First-principles data

CCSD(T)//ωB97X-D3(BJ) run on gas-phase EI fragmentation pathway ZrF(NH2) + e⁻ → [ZrF]⁺ + NH2 + 2e⁻ (remark: not checked against measurements; a ground state's spin is unsure) finished: thermochemical threshold at 0 K = 11.04 eV
CCSD(T)//ωB97X-D3(BJ) run on the gas-phase dissociative ionization e⁻ + Co(NH2) → Co⁺ + NH2 + 2 e⁻ (remark: not checked against measurements) finished: thermochemical threshold at 0 K = 10.36 eV
PBE0-D3(BJ)//ωB97X-D3(BJ) run on the gas-phase dissociative electron attachment e⁻ + WF5(NCO) → WF5⁻ + NCO (remark: not checked against measurements) finished: thermochemical threshold at 0 K = 1.54 eV
B2GP-PLYP-D3(BJ)//ωB97X-D3(BJ) run on gas-phase dissociative electron attachment e⁻ + MeCHO → HCO⁻ + CH3, parent molecule: acetaldehyde (remark: not checked against measurements) finished: thermochemical threshold at 0 K = 3.27 eV
B2GP-PLYP-D3(BJ)//ωB97X-D3(BJ) run on gas-phase ion-pair formation e⁻ + AlMe2(StBu) → AlMe(StBu)⁺ + CH3⁻ + e⁻ (remark: not checked against measurements) finished: thermochemical threshold at 0 K = 9.46 eV
PBE0-D3(BJ)//ωB97X-D3(BJ) run on the gas-phase dissociative electron attachment e⁻ + SiMe2(OH) → SiMe2 + OH⁻ (remark: not checked against measurements) finished: thermochemical threshold at 0 K = 2.78 eV
PBE0-D3(BJ)//ωB97X-D3(BJ) run on gas-phase dissociative electron attachment e⁻ + Rh(hfac) → Rh⁻ + hfac, hfac: hexafluoroacetylacetonato (remark: not checked against measurements; a ground state's spin is unsure; an atom's spin-orbit lowering may be too small) finished: thermochemical threshold at 0 K = 2.74 eV
B2GP-PLYP-D3(BJ)//ωB97X-D3(BJ) run on gas-phase dissociative electron attachment e⁻ + Si(nBu)F3 → Si(nBu)F2⁻ + F (remark: not checked against measurements) finished: thermochemical threshold at 0 K = 5.46 eV
B2GP-PLYP-D3(BJ)//ωB97X-D3(BJ) run on the gas-phase dissociative ionization e⁻ + Se(SiMe3)2 → Se(SiMe3)⁺ + SiMe3 + 2 e⁻ (remark: not checked against measurements) finished: thermochemical threshold at 0 K = 11.97 eV
PBE0-D3(BJ)//ωB97X-D3(BJ) run on the gas-phase dissociative electron attachment e⁻ + Mg(SH) → Mg + SH⁻ (remark: not checked against measurements) finished: thermochemical threshold at 0 K = -0.10 eV
ωB97M-V//ωB97X-D3(BJ) run on polar dissociation of an isolated Sc(NH2)3 molecule to Sc(NH2)2⁺ and NH2⁻ by electron impact (remark: not checked against measurements) finished: thermochemical threshold at 0 K = 9.43 eV
B2GP-PLYP-D3(BJ)//ωB97X-D3(BJ) run on gas-phase dissociative electron attachment e⁻ + In(OEt) → In⁻ + OEt (remark: not checked against measurements; an atom's spin-orbit lowering may be too small; a structure keeps a stray imaginary mode) finished: thermochemical threshold at 0 K = 3.25 eV
PBE0-D3(BJ)//ωB97X-D3(BJ) run on dissociative electron attachment to gas-phase SnH3I yielding SnH3⁻ + I (remark: not checked against measurements) finished: thermochemical threshold at 0 K = 0.95 eV
PBE0-D3(BJ)//ωB97X-D3(BJ) run on gas-phase ion-pair formation e⁻ + Mg(vinyl)Cl → MgCl⁻ + C2H3⁺ + e⁻ (remark: not checked against measurements) finished: thermochemical threshold at 0 K = 10.06 eV
B2GP-PLYP-D3(BJ)//ωB97X-D3(BJ) run on the gas-phase ion-pair formation e⁻ + Sn(SiH3)3 → Sn(SiH3)2⁺ (rearranged) + SiH3⁻ + e⁻ (remark: not checked against measurements) finished: thermochemical threshold at 0 K = 8.11 eV
r²SCAN-D4//ωB97X-D3(BJ) run on gas-phase dissociative electron attachment e⁻ + Zr(CH2tBu)Cl3 → ZrCl3⁻ + CH2tBu (remark: not checked against measurements; a ground state's spin is unsure) finished: thermochemical threshold at 0 K = 1.43 eV